We ran optB86b-vdW on NiAuIn2 (P-3m1) and found that its density of states within about 0.4 eV of the Fermi level is 0.454 states/eV per atom. When Ru2CoNi2 (C2/m) is calculated with HSE06 (remark: doubtful: the cell isn't fully relaxed), the density of states within about 0.4 eV of the Fermi level is 0.526 states/eV per atom, the spin polarisation near the Fermi level is -10.83 %, the highest zone-centre vibration of the computed cell is 438.5 cm⁻¹ and the largest spin moment on one atom is 2.077 μB. When ordered ReS0.75Se1.25 (P3m1) (in the W4S3Se5 lattice) is calculated with rev-vdW-DF2, the density of states within about 0.4 eV of the Fermi level is 0.901 states/eV per atom and the largest spin moment on one atom is 0.000 μB. We ran r2SCAN on AgCuSb (P4/nmm) and found that its density of states within about 0.4 eV of the Fermi level is 0.300 states/eV per atom. We ran vdW-DF-cx on Sr3TiAl2O9 (P-3m1) (-0.5% (0001) biaxial strain) and found that its density of states within about 0.4 eV of the Fermi level is 0.559 states/eV per atom. We ran LDA on ordered MoS0.5Se1.5 (P-3m1) (in the Ti2SSe3 lattice) and found that its density of states within about 0.4 eV of the Fermi level is 0.704 states/eV per atom. We ran LDA+U on Gd6Ga2CO (Fm-3m) and found that its density of states within about 0.4 eV of the Fermi level is 0.393 states/eV per atom, its spin polarisation near the Fermi level is 1.16 % and its largest spin moment on one atom is 6.959 μB. We ran rSCAN on ordered PbSe1.25S0.75 (Cm) and found that its density of states within about 0.4 eV of the Fermi level is 0.511 states/eV per atom. We ran r2SCAN on In4Al2N3Sb3 (P3m1) and found that its density of states within about 0.4 eV of the Fermi level is 0.196 states/eV per atom. When Nb3CON (Imm2) is calculated with optPBE-vdW, the density of states within about 0.4 eV of the Fermi level is 0.203 states/eV per atom and the energy of mixing from Nb3CN2 and Nb3CO2 in the Amm2 structure is -42.45 meV/atom. When In6Bi3Te2Se (C2/m) is calculated with PBEsol, the density of states within about 0.4 eV of the Fermi level is 0.406 states/eV per atom and the highest zone-centre vibration of the computed cell is 129.2 cm⁻¹. When RhAl5 (I4/mcm) is calculated with r2SCAN+SOC, the density of states within about 0.4 eV of the Fermi level is 0.289 states/eV per atom. When Au3Sn6BiSb2 (C2/m) (-0.75% [001] uniaxial strain) is calculated with r2SCAN+SOC, the density of states within about 0.4 eV of the Fermi level is 0.430 states/eV per atom. When titanium(IV) sulfide (Pa-3) is calculated with r2SCAN+rVV10, the density of states within about 0.4 eV of the Fermi level is 0.537 states/eV per atom. We ran r2SCAN+SOC on Ta4Nb2Mo5W (I4/mmm) and found that its density of states within about 0.4 eV of the Fermi level is 0.719 states/eV per atom. When Mo3AlCN (P-3m1) is calculated with HSE06, the density of states within about 0.4 eV of the Fermi level is 0.582 states/eV per atom.